Simulation summary

Formula & Case & Method & Remark & Result \\
\hline
SrZrO$_3$ perovskite & (001) film at +2% biaxial strain, space group Pnma & r2SCAN+rVV10 & not checked against measurements & fraction of O character at the top of the valence band 0.95; fractional contribution of zirconium to the conduction band edge 0.84; fractional contribution of strontium to the conduction band edge 0.10; fractional contribution of oxygen to the conduction band edge 0.06 \\
amorphous In-Ga-Zn-O (In:Ga:Zn = 5:1:3) & In atom (with a share of the trapped electrons; neighbours O at 2.11, 2.16, 2.20 and 2.42 Å; nearest metal In at 2.92 Å; 1.77 Å from the defect) at an O vacancy (charge 0; the missing O was bonded to 3 In and 1 Zn; nearest metals In at 1.7 Å, In at 1.8 Å, In at 2.7 Å, Zn at 2.7 Å and In at 3.6 Å) & HSE06 on r2SCAN geometries & such values missed their lab check, which had only other elements; a learned potential made the glass; the sign means little, as η is near 1 & C_Q(¹¹⁵In) 199 MHz; quadrupole asymmetry parameter η 0.93 \\
tetragonal (P42/nmc) ZrO2 with Ge on 6.25% of the cation sites and uncompensated vacancies on 1.56% of the O sites & stress-free, one quasi-random Zr30Ge2O63 cell & r2SCAN+rVV10 & not checked against measurements & isotropic aggregate bulk modulus, (K$_V$ + K$_R$)/2 184 GPa; VRH shear modulus 53 GPa \\
the reaction AlH3Cl* → AlH2Cl* + H* on Mo(110) & - & harmonic transition-state theory on rev-vdW-DF2 & this method missed its lab check on barriers; the program warned about an electronic state; the barrier may be too low, as DFT didn't follow the whole path & lg(k$_{rev}$/s⁻¹) at 300 °C, site-normalised, unit coverages 4.5 \\